Simulation summary

gaseous SnClBr2, name: dibromochlorotin by G0W0@ωB97X-D3(BJ)//ωB97X-D3(BJ) (remark: not checked against measurements) -> binding energy of occupied level 13 counted down from the HOMO, degenerate levels counted once 16.2 eV, binding energy of occupied level 14 counted down from the HOMO, degenerate levels counted once 16.7 eV, binding energy of occupied level 15 counted down from the HOMO, degenerate levels counted once 24.3 eV, binding energy of occupied level 16 counted down from the HOMO, degenerate levels counted once 25.1 eV
a-In–Ga–Zn–O with cation ratio In:Ga:Zn = 1:2:1, O atom (neighbours Ga at 1.85 Å (which has 3 O), Ga at 1.91 Å (4 O), Ga at 2.04 Å (5 O); 2.05 Å from the defect) at an O vacancy with one H 2.0 Å away (charge 0; as H on metal; the missing O was bonded to 2 Ga and 1 Zn; the metals nearest to the vacant site are Ga at 1.6 Å, Zn at 2.1 Å, Ga at 2.3 Å, Ga at 3.1 Å and Zn at 3.1 Å) by HSE06 on r2SCAN geometries (remark: a learned potential made the glass; this form is never the stable one in HSE06) -> s-channel spin population in the atom's projector augmented-wave sphere 0.004 electrons, p-orbital spin population in the atom's PAW sphere 0.040 electrons
hcp Ru (21-31) twin boundary, F segregant, lowest-energy interstitial site, one solute atom per 0.93 nm² by r2SCAN meta-GGA (remark: this method missed its lab check) -> segregation energy relative to a substitutional site in bulk Ru (negative = favorable segregation) -1.91 eV
interstitial O near the interface of amorphous Al2O3 on amorphous InGa3Zn2O8, 3.6 Å into the amorphous Al2O3 from interface 1, bonded to 1 Al + 1 O at charge +1, bonded to 4 Al at charge -2 by r2SCAN meta-GGA (remark: one site in one model; the glass itself may hold the carrier; the same calculation in HSE06 missed its lab check) -> Fermi level above the amorphous InGa3Zn2O8 VBM at which charge states 0 and -2 have equal formation energy 1.27 eV
a-In–Ga–Zn–O with cation ratio In:Ga:Zn = 2:1:2, O atom (bonded to 2 In and 2 Zn; 3.34 Å from the defect) at an O vacancy (charge +2; the missing O was bonded to 1 In and 3 Zn; nearest metals Zn at 1.9 Å, Zn at 2.4 Å, Zn at 2.4 Å, In at 2.6 Å and Zn at 3.1 Å) by r2SCAN meta-GGA (remark: not checked against measurements; a learned potential made the glass; without the cell's charged background, about 0.2 eV higher per unit of positive charge; with the core hole its sign may differ) -> initial-state O 1s core-level binding energy shift relative to the O average in the defect-free film 0.12 eV, initial-state O 1s core-level shift (CLS) from the same atom's binding energy in the pristine structure 0.22 eV
F-terminated Ge(110) with one F per top-layer Ge atom, etch step (*Ge)GeF3 + H(g) → *Ge• + GeHF3(g) (H• breaking the last Ge-Ge back bond; once the site has reacted with 2 F2), surface unit cell of 1.36 nm² by transition-state theory on HSE06-D3(BJ)//r2SCAN+rVV10 (remark: this method missed its lab check on barriers; a barrierless path may exist; its electronic state is in doubt; semilocal DFT tends to lower or remove radicals' barriers) -> log10 of the gas-surface reaction rate per open site in s⁻¹ at 1 Torr and 25 °C, gas phase as the initial state -5.7, log10 of the gas-surface reaction rate per open site in s⁻¹ at 1 Torr and 250 °C, gas phase as the initial state -1.0, log10 of the gas-surface reaction rate per open site in s⁻¹ at 1 Torr and 600 °C, gas phase as the initial state 1.4
clean Co(0001), ordered monolayer of the phosphonic acid C6H6F9O3P (R-PO(OH)2 → RPO3H* + ½ H2, R = 1H,1H,2H,2H-perfluorohexyl) by optB88-vdW on rev-vdW-DF2 geometries (remark: not checked against measurements; a small difference, which magnifies errors) -> differential reaction energy per molecule from 2.72 to 3.17 molecules/nm² (negative = favorable) -3.9 eV, differential reaction energy per molecule from 3.17 to 3.81 molecules/nm² (negative = favorable) -3.2 eV
Al/H co-substituted polar orthorhombic HfO2, Al at 3.12% of the cation sublattice and H at 1.56% of the anion sublattice, zero stress, single Hf31AlO63H SQS, single domain, axis 1 ∥ long axis, axis 3 ∥ P (fluorite reference) by HSE06 hybrid DFT (remark: not checked against measurements) -> piezoelectric stress coefficient e33 -1.46 C/m2, piezoelectric stress coefficient e31 -2.00 C/m2, piezoelectric stress coefficient e32 -1.46 C/m2, piezoelectric stress coefficient e15 -0.38 C/m2, piezoelectric stress coefficient e24 0.53 C/m2
zinc-blende boron nitride, B-on-N antisite (B_N), spin magnetic moments of 0 and 1 μB in charge states +2 and +1, respectively by HSE06 hybrid DFT (remark: the spin is unsure) -> E(+1/+2) - E_VBM 0.34 eV, E_CBM - E(+1/+2) 5.45 eV
niobium diboride in P6/mmm, La diffusing by the vacancy mechanism, substituting for Nb, as a complex with a vacant Nb site by optB86b-vdW on r2SCAN geometries (remark: not checked against measurements; activation energies built on it missed their lab check) -> activation energy for migration within the (001) plane 5.67 eV, upper bound on the migration barrier for three-dimensional diffusion 9.23 eV, energy of the highest solute–vacancy exchange transition state above the lowest-energy solute–vacancy pair 3.59 eV
magnesium oxide, Li-N pair (Li_Mg–N_O), charge 0, spin 1, about C2v symmetry, nucleus: O with 6 Mg at 2.09 to 2.13 Å, 2.96 Å from the atom with the most spin, mean of 4 alike by DD-PBE0 on HSE06 geometries -> a_iso(¹⁷O) -2.55 MHz, ¹⁷O anisotropic hfi parameter (A∥ − a)/2 -2.59 MHz, Voronoi spin population of the atom 0.025 electrons
Y,Ta co-doped antipolar orthorhombic Pbca Hf0.5Zr0.5O2 with 6.25% Y and 6.25% Ta on the cation sites, +2% biaxial strain relative to the polar phase's (001) plane, lowest-energy orientation for this phase, one Hf14Zr14Y2Ta2O64 SQS cell by DFT-LDA (remark: not checked against measurements) -> total energy difference with respect to the Pca2_1 ferroelectric film -23.2 meV per formula unit
hafnium in P63/mmc, Ge diffusing by the vacancy mechanism, substituting for Hf, as a complex with a vacant Hf site by PBEsol on r2SCAN geometries (remark: not checked against measurements) -> activation energy for migration within the (001) plane 0.89 eV, upper bound on the migration barrier for three-dimensional diffusion 1.05 eV, energy of the highest solute–vacancy exchange transition state above the lowest-energy solute–vacancy pair 0.89 eV, solute–vacancy binding energy (positive = attractive) 0.12 eV
silicon, Se-Se pair (Se_Si–Se_Si), charge +1, spin 1/2, about D3d symmetry, nucleus: Se with 3 Si at 2.40 Å, part of the defect, 2.4 Å from the atom with the most spin, mean of 2 alike by PBEsol on HSE06 geometries (remark: probably depends on the cell's size; sensitive to the k-mesh) -> Voronoi spin population of the atom 0.019 electrons
Mn-substituted ZnO in the zinc blende structure, with a Mn cation site fraction of 33.3%, cell and ions relaxed to zero stress, single Zn32Mn16O48 SQS cell by DFT (PBEsol) (remark: not checked against measurements; an electronic state is unsure; a structure has almost no gap, so the k-mesh may be too coarse) -> energy relative to the wurtzite phase 9.6 meV per formula unit
SiO2/strained-Si0.5Ge0.5(001) (in-plane lattice constant of Si), Si atom (bonded to 3 O at 1.62 to 1.65 Å and 1 Si at 2.56 Å; 1.3 Å from the defect's centre; 1.7 Å into the amorphous SiO2 from the interface) at an O vacancy (charge 0; 2.2 Å into the amorphous SiO2 from the interface) in a stack by PBEsol ΔSCF on HSE06 geometries (remark: atoms' shifts narrowly missed their lab check; one small model of the interface; the alloy is an ordered stand-in; the frozen core made Si's shifts 12% too large in test molecules) -> Si 2p BE shift vs. the same atom without the defect -0.52 eV, Si 2p chemical shift due to initial-state effects, relative to the same atom in the defect-free system -0.03 eV, core-hole screening contribution to the Si 2p shift with respect to the same atom in the absence of the defect -0.49 eV